a-InGaZnO (In:Ga:Zn = 2:3:1), O atom (bonded to 1 In and 2 Ga; to 1 In, 1 Ga and 1 Zn without the defect; 2.62 Å from the defect) at interstitial H (charge -1; as H on metal; nearest metals Zn at 1.6 Å, Ga at 1.7 Å, Ga at 3.2 Å, Ga at 3.5 Å and Zn at 3.6 Å) | LAK on r2SCAN geometries (remark: such values missed their lab check; a learned potential made the glass; usually not the lowest form at this charge) | electric quadrupole coupling constant C_Q of the O-17 nucleus 4.46 MHz
Sr/Si co-doped zinc-blende GaN (16.7% Sr and 16.7% Si, as fractions of cation sites), fully relaxed, single Ga₃₂Sr₈Si₈N₄₈ SQS | HSE06 on r2SCAN+rVV10 geometries (remark: this method missed its lab check) | calculated band gap E_g (counting any defect levels) 2.1 eV
rutile SnO₂, aluminum–nitrogen defect pair (AlSn–NO), charge -1, spin 1/2, about C2v symmetry, nucleus: Sn with 5 O at 2.07 to 2.09 Å and 1 N at 2.11 Å, 2.11 Å from the atom with the most spin, mean of 2 alike | HSE | spin-up minus spin-down electron count in the atom's Voronoi cell -0.005 electrons | integrated s spin density inside the atomic PAW sphere -0.010 electrons | integrated p spin density inside the atomic PAW sphere -0.008 electrons | N_d↑ − N_d↓ in the atom's PAW sphere 0.003 electrons | f component of the site's PAW-sphere spin magnetisation 0.004 electrons
Si2N2O, recoiling Si atom, sinoite structure, axes c < b < a, bonded to 3 N and 1 O, 200-atom cell at 0 K, kicked along [0.4 -1 0.14], 32° from pointing at a bonded neighbour, on a line that passes 0.5 Å from the Si atom 3.0 Å ahead | r2SCAN molecular dynamics (remark: this method missed its lab check in oxides; from the kinematics of one head-on collision with a free atom) | minimum incident Xe ion energy to transfer the threshold displacement energy (any surviving defect) 92.7 eV | threshold electron energy for any lasting knock-on damage 471 keV